Computed values

| Crystal | Space group | Theory | Energy relative to the R3m order [meV/atom] |
|---|---|---|---|
| In2PAs | P-4m2 | MACE-MPA-0 (machine-learned potential) | -5.033 |